Calculated properties

PBEsol+SOC run on Ag5Hf (P4/mmm) finished: density of states within about 0.2 eV of the Fermi level = 0.539 states/eV per atom
r2SCAN run on W (Pm-3n) finished: shear modulus (Hill average) = 146.6 GPa, Young's modulus (Hill average) = 381.2 GPa, elastic constant C11 = 634.4 GPa, elastic constant C12 = 159.1 GPa, elastic constant C44 = 105.0 GPa, Poisson's ratio (Hill average) = 0.300; vs experimental value: W (Im-3m): shear modulus 150 GPa, Poisson's ratio 0.27 (298 K, typical handbook value, wrought metal); W (bcc, Im-3m): Young's modulus 411 GPa
HSE06 run on Sn2Pb3S2Se3 (R3m) finished: energy of formation = -0.50 eV/atom
HSE06 run on Al6NiCo3Ti2 (I4mm) finished: density of states within about 0.4 eV of the Fermi level = 0.333 states/eV per atom
PBEsol run on AgAcOTe (P4/nmm) (remark: doubtful) finished: static permittivity = 18.1
HSEsol run on NiIrNa2 (R3m) finished: computed band gap = 0.00 eV
PBEsol run on Nb5TaAs2P4 (P1) finished: transverse speed of sound in a polycrystal = 3.759 km/s, elastic Debye temperature = 493.1 K
r2SCAN run on MgY5 (P-6m2) finished: volume = 32.2 Å³/atom
optB88-vdW run on InB3Sb2As2 (Amm2) finished: volume = 20.0 Å³/atom
PBEsol run on ZrTaSi (I4/mmm) (remark: doubtful: it relaxed to a cell whose proportions differ from the given one's by over 8%) finished: density of states within about 0.4 eV of the Fermi level = 0.507 states/eV per atom, highest zone-centre vibration of the computed cell = 358.5 cm⁻¹
MS-B86bl run on LaCsSeTe (R3m) finished: hole mass (harmonic mean over directions) = 0.649 m_e
PBEsol run on Mg3BN3 (P4/mmm), at 15 GPa finished: elastic constant C11 = 369.1 GPa, elastic constant C12 = 76.23 GPa, elastic constant C13 = 85.45 GPa, elastic constant C33 = 343.1 GPa, elastic constant C44 = -4.98 GPa